Pt3ZnAl2 (P4/mmm); DFT-r2SCAN; R at λ = 450 nm 46 %; R at λ = 550 nm 45 %; R at λ = 633 nm 52 %; R at λ = 650 nm 54 %
IrZn7 (Fm-3m, no. 225); DFT-r2SCAN; R at λ = 450 nm 56 %; R at λ = 550 nm 53 %; R at λ = 633 nm 62 %; R at λ = 650 nm 62 %